First-principles data

Within HSE06 hybrid DFT, ramsayite (Na2Ti2Si2O9) is found to have a formation energy of -2.88 eV/atom.

Experimentally, Zn2SiO4 (R-3) has a formation enthalpy of -1636.7 kJ/mol (298 K). Zn2SiO4 (space group I-42m, #121) was studied in r2SCAN meta-GGA, where its formation energy equals -2.23 eV/atom.